Calculated properties

## ScGaInAlN4 (space group Pm), superlattice with a 1 + 1 repeat
WC results
optical transition energy (median): 6.020 eV

## Mg2SnGeO6 (space group C2/m), superlattice with a 1 + 1 repeat
DFT (PBEsol) results
optical transition energy (median): 9.163 eV

## NaNbO3 (space group P4mm)
DD-RSH-CAM results
optical transition energy (median): 8.620 eV

## CeZrS4 (space group P4/mmm), superlattice with a 1 + 1 repeat
hybrid DFT (HSE06) results
optical transition energy (median): 4.134 eV

## CeS2 (space group Fm-3m)
MS-PBEl results
optical transition energy (median): 2.359 eV

## CsRbC2N2 (space group Pc), 2 + 2 superlattice
DD-PBE0 results
optical transition energy (median): 15.09 eV

## YScC3N6 (space group Cm), 1 + 1 superlattice
DFT (r2SCAN) results
optical transition energy (median): 6.707 eV

## CuHg2BS4 (space group I-4)
SOGGA11-X results
optical transition energy (median): 7.707 eV

## KO (space group Cmce)
DFT (r2SCAN) results
optical transition energy (median): 10.05 eV

## LaLuK2F8 (space group P4/mmm), 2 + 2 superlattice
DFT (PBEsol) results
optical transition energy (median): 12.39 eV

## Y2C3N6 (space group C2/m)
DFT (PBEsol) results
optical transition energy (median): 6.491 eV

## Be8CoIrAl2 (space group P-4m2), superlattice with a 2 + 2 repeat
M08-SO results
optical transition energy (median): 6.182 eV

## Mg3ZnSe2S2 (space group Pm), superlattice with a 2 + 2 repeat
mBJ results
optical transition energy (median): 7.657 eV

## KNaTe (space group P4/nmm)
HSE06+BSE results
optical transition energy (median): 4.088 eV

## ScN (space group P4_2/mnm)
SCAN results
optical transition energy (median): 6.210 eV

## Ag2SiSSe2 (space group Cmc2_1)
DFT (PBEsol) results
optical transition energy (median): 4.242 eV